DFT results

Task: estimate the DFT-r2SCAN result for SnAlCuSe<sub>4</sub> (Imma, orthorhombic) (remark: doubtful).
Answer: orientationally averaged effective hole mass (harmonic average) 0.587 m_0

Q: What does DFT-r2SCAN give for PdHf<sub>2</sub>Si<sub>2</sub> (C2/m, monoclinic)?
A: The average Pd-site bond length (4 nearest neighbors) is 2.436 Å.

Q: What does SG4 give for Mo<sub>3</sub>NbSe<sub>7</sub>Te (P3m1, trigonal)?
A: The electronic density of states near the Fermi level (within about 0.4 eV) is 0.265 states/eV per atom.

Task: estimate the PET-MAD-S 1.6 (machine-learned potential) result for Ir<sub>4</sub>Ta<sub>4</sub>CaBa<sub>3</sub> (I4mm, tetragonal).
Answer: ΔE<sub>f</sub> -0.42 eV atom⁻¹

Q: What does DD-RSH-CAM give for BaH<sub>4</sub>O<sub>2</sub>Br<sub>2</sub> (C2/m, monoclinic) (with the lattice vectors of SrH<sub>4</sub>O<sub>2</sub>Br<sub>2</sub>)?
A: The calculated bandgap is 8.43 eV.

Q: What does r2SCAN+D3(BJ) give for C2H4N4 (P21/c)?
A: The lowest ω<sub>opt</sub>(Γ) (< 0 if imaginary) is 42.04 cm-1.

Task: estimate the LAK result for SbP<sub>3</sub> (R3, rhombohedral).
Answer: E<sub>onset</sub> (α = 10 μm⁻¹) 1.534 eV, reflectance at 589 nm 41.04 %, index of refraction n for 589 nm light 4.330, extinction coefficient at 589 nm 0.984, index of refraction n for 193 nm light 1.741 and extinction coefficient at 193 nm 2.567

Q: What does DFT-r2SCAN give for GaIr<sub>2</sub>Fe (Fm-3m, cubic) (at a pressure of 6 GPa)?
A: The V/N is 13.4 Å^3/atom.

Q: What does rVV10 give for C<sub>3</sub>H<sub>7</sub>NO<sub>2</sub>Se (P2<sub>1</sub>2<sub>1</sub>2<sub>1</sub>, orthorhombic) (remark: doubtful)?
A: The orientationally averaged effective hole mass (harmonic average) is 6.497 m_0.

Q: What does HSE06+D3(BJ) give for C<sub>8</sub>H<sub>8</sub>BrNO<sub>2</sub> (P2<sub>1</sub>, monoclinic) ([100]–[010] shear strain: +6.75%) (remark: doubtful)?
A: The electron effective mass m* is 4.53 m_0.

Task: estimate the HSE06+D3 result for PN9 (R-3).
Answer: calculated minimum direct band gap 4.369 eV and orientationally averaged effective hole mass (harmonic average) 4.290 m_0

Q: What does Stillinger-Weber (force field) give for ZnHgCd<sub>2</sub>Te<sub>4</sub> (Cm, monoclinic) ([001]–[010] shear strain: +1.5%)?
A: The E<sub>strained</sub> − E<sub>unstrained</sub> is 0.441 meV per atom and the shear stress component is 0.292 GPa.

Task: estimate the DFT-r2SCAN result for LuOH (R-3m, rhombohedral).
Answer: calculated bandgap 3.19 eV

Task: estimate the DFT-r2SCAN result for Pd<sub>3</sub>ScMg<sub>2</sub> (P4/mmm, tetragonal).
Answer: electronic density of states near the Fermi level (within about 0.2 eV) 0.446 states/eV per atom and elastic constant C<sub>44</sub> 48.64 GPa

Task: estimate the DFT-HSE06 result for HfMnCu<sub>2</sub>S<sub>4</sub> (Fmm2, orthorhombic).
Answer: electron effective mass m* 0.61 m_0

Task: estimate the optB88-vdW result for AuRuY (Imma, orthorhombic) (with the lattice vectors of YRuIr).
Answer: electronic density of states near the Fermi level (within about 0.2 eV) 0.798 states/eV per atom